First-principles data

Task: estimate the r2SCAN result for interstitial H at the Si core of the 90° Shockley partial in SiC (F-43m) (Burgers vector 1/6⟨112⟩, line along ⟨110⟩, glide plane (111), core structure: glide set, with the double-period reconstruction, one defect per 12.3 Å of line).
Answer: dNN(H) at the dislocation core, q = +1 1.49 angstrom, Löwdin atomic charge of H at the dislocation core (defect charge state +1) -0.13 e, distance of the lowest-energy site from the dislocation core centre, charge state +1 1.6 angstrom and Voronoi excess volume, before segregation, of its most favourable core site at charge +1 3.5 %

Q: What does PBEsol give for interstitial H at the ⟨100⟩ edge dislocation in Ta (Im-3m) (Burgers vector ⟨100⟩, line along ⟨011⟩, glide plane (011), one defect per 9.3 Å of line)?
A: The distance between H and its closest neighboring atom at the core is 1.98 angstrom, the Löwdin charge on H at the dislocation core is -0.15 e, the lowest-energy site to core center distance is 2.4 angstrom and the Voronoi excess volume of its most favourable core site before segregation is 10.5 %.